First-principles data

- InGaZnO4 (amorphous), O atom (of those within 4 Å) whose 1s level changes most at an O vacancy (charge 0): r2SCAN with half a core hole (remark: such values missed their lab check; a learned potential made the glass; some sites may ionize in a larger cell; some sites include a lasting rearrangement of the glass) shift of the centroid of the O K-edge absorption (relative to the same atom without the defect, mean over the 5 sites where it's bonded to 1 In, 1 Ga and 2 Zn) -0.32 eV, shift of the centroid of the O K-edge absorption (relative to the same atom without the defect, mean over the 4 sites where it's bonded to 1 In and 3 Zn) -0.36 eV
- Sc5Pd4Si6 (space group Immm, no. 71), r2SCAN structure, axes a < b < c: HSE06 + Boltzmann transport with a constant mean free path (remark: not checked against measurements) transverse orbital magnetoresistance Δρ/ρ (averaged over three axes, with field times mean free path at 100 T nm) 4.2 %, transverse orbital magnetoresistance Δρ/ρ (averaged over three axes, with field times mean free path at 1000 T nm) 85 %, longitudinal orbital magnetoresistance Δρ/ρ (averaged over three axes, with field times mean free path at 100 T nm) 2.3 %, longitudinal orbital magnetoresistance Δρ/ρ (averaged over three axes, with field times mean free path at 1000 T nm) 37 %
- gas-phase dissociative ionization e⁻ + B(SiMe3)Cl2 → B(SiMe3)Cl + Cl⁺ + 2 e⁻: B2GP-PLYP-D3(BJ)//ωB97X-D3(BJ) (remark: not checked against measurements) thermochemical threshold energy at 0 K 17.93 eV
- polar orthorhombic (Pca21) HfO2 with Al on 6.25% of the cation sites and compensating vacancies on 1.56% of the O sites, (111) film at -2% biaxial strain, one quasi-random Hf30Al2O63 cell, single domain, axis 1 the long one and 3 along the polarization as counted from fluorite: DFT (r2SCAN) (remark: not checked against measurements; the polar phase is strongly distorted) piezoelectric constant e33 -1.00 C/m², piezoelectric constant e31 -1.04 C/m², piezoelectric constant e32 -1.36 C/m², piezoelectric constant e15 -0.11 C/m², piezoelectric constant e24 1.69 C/m²